Computed values

Compound; System; Functional; Remark; Result
Zn_Al defect near the interface between amorphous Al2O3 and the amorphous InGaZn4O7 beneath it; 0.4 Å into the amorphous InGaZn4O7 from interface 1, at a site bonded to 5 O, Fermi level at the VBM of amorphous InGaZn4O7, against hcp Zn and fcc Al; r2SCAN meta-GGA; "one site in one model; not checked against measurements"; "E_f (q = 0) 5.43 eV; E_f (q = -1) 5.49 eV"
single WS2 layer (BcB) between a lower MoS2 layer (AbA) and an upper MoS2 layer (CbC); stacking listed bottom to top, anions in uppercase, layers strained to a common in-plane lattice constant; r2SCAN+rVV10; not checked against measurements; "interlayer gap d between layers 1 and 2 from the bottom, measured between facing atomic planes 3.116 Å; interlayer gap d between layers 2 and 3 from the bottom, measured between facing atomic planes 3.126 Å"